Computed values

We ran HSE06 hybrid DFT on CdMg₄S₃Te₂ (Imm2, no. 44) and found that its calculated direct band gap is 2.395 eV.

When HfPd₈ (I4/mmm, no. 139) is calculated with r2SCAN meta-GGA, the cell volume per atom is 15.3 Å^3/atom.

We ran DFT-LDA on In2Ge (Fm-3m) and found that its ΔH_f is 0.11 eV per atom.

We ran HLE17 on AsB₅P₂Sb₂ (Imm2, no. 44) and found that its hole eff. mass (directional harmonic avg.) is 0.265 mₑ.

When Ag₂Ga₂S₅Zn (Cm, no. 8) (lattice fixed to that of Ag₂ZnIn₂S₅) is calculated with HSE06 hybrid DFT, the calculated band gap is 1.36 eV.

When Sr6TaSe8 (Fm-3m) is calculated with r2SCAN meta-GGA, the mean density of states in a window of roughly ±0.4 eV centred on E_F is 0.468 states/eV per atom.

We ran vdW-DF3-opt2 on AgCu₅Ru₂ (P3m1, no. 156) (remark: doubtful: the average over energy may be far from the value at the Fermi level itself, and can even change the other way) and found that its mean density of states in a window of roughly ±0.2 eV centred on E_F is 0.819 states/eV per atom.

When MgPb₂S₄Zn (Pmmm, no. 47) is calculated with r2SCAN meta-GGA, the mean density of states in a window of roughly ±0.2 eV centred on E_F is 0.113 states/eV per atom.